First-principles data

We ran GGA-PBEsol on the band of the C-C stretch of CH bonded to two C and Hf (mixed with the rock of CH3 bonded to N; the lower in wavenumber of 2 such; one mode per cell) at the reacting site before the step O-Hf(C5H5)(NMe2)2* → O-HfH(C5H5)(NMe2)* + MeN=CH2 (earlier: HfCp(NMe2)3 binds at O-H and loses NMe2 as HNMe2) on α-cristobalite SiO2(101) slab bearing 4.9 single silanols (≡Si-OH) per square nanometer of surface (cell area 1.6 nm²) (remark: not checked against measurements; rough, from few k-points) and found that its total in-plane IR intensity per cell (both components added) is 0.2 km/mol.